Within DFT (r2SCAN), B on Ge's site next to interstitial Li in diamond-cubic Ge (Fd-3m) (at the measured lattice, charge 0, atom: Ge with 1 B at 2.19 Å, 3 Ge at 2.47 to 2.54 Å and 1 Li at 2.64 Å, 2.2 Å from the defect) is found to have a Bader charge of Ge (ground state) of 0.03 e and a change in the Bader charge of Ge (from the perfect crystal) of 0.03 e.